DFT results

Ru(CH2C(CH)CH2)(CO)3 surface species on the (10-11) facet of Ru by rev-vdW-DF2 -> shortest bond from adsorbate Ru to surface Ru 2.65 Å, nearest-neighbour C_ads–Ru_surf distance 2.00 Å, nearest-neighbour O_ads–Ru_surf distance 2.14 Å, maximum Ru-C bond length within the adsorbate 2.13 Å, r_max(C–C), adsorbate-internal bonds 1.47 Å, maximum C-O bond length within the adsorbate 1.25 Å